1. monoclinic LiNiO$_{2}$ (#12): r2SCAN+U net moment 0.00 μB/atom